Crystal & Space group & System & Theory & Remark & Formation energy E_f [eV] \\
\hline
VMnIrNi & Pmmm & neutral Mn-on-Ir antisite, 32-atom cell, from the pure elements & r2SCAN+rVV10 & doubtful & 0.92 \\
Ag2AlSc4Zn & R-3m & neutral Ag_{Zn}, 32-site supercell, all Δμ = 0 relative to the elemental phases & SCAN+rVV10 & doubtful: it includes the strain energy of another functional's geometry & 0.12 \\
Al3RuTi2 & P63/mmc & neutral V_{Ti}, 36-site supercell, all Δμ = 0 relative to the elemental phases & PET-OMAD-S (machine-learned potential) & - & 2.68 \\
MoS6SnW & - & neutral V_{S} (next to 1 Mo and 2 Sn) in a sheet, 27-site supercell, all Δμ = 0 relative to the elemental phases & GGA-PBEsol & doubtful & 1.18 \\
Cd7S6Se2Zn & P3m1 & neutral V_{S} (site 6 of 6), 48-site supercell, all Δμ = 0 relative to the elemental phases & HSE & - & 3.10 \\
La3Ni8Sc & Cm & neutral V_{La} (next to 4 La and 12 Ni), 36-site supercell, all Δμ = 0 relative to the elemental phases & N12 & doubtful: it includes the strain energy of another functional's geometry & -0.35 \\
Al2C2Hf3V & P3m1 & neutral Vac_{V}, 32-site supercell, all Δμ = 0 relative to the elemental phases & vdW-DF-cx & doubtful: it includes the strain energy of another functional's geometry & 3.92 \\
Al4Ir3La2Pd & P-4m2 & neutral Al_{Pd}, 40-site supercell, all Δμ = 0 relative to the elemental phases & GGA-PBEsol & - & 1.27 \\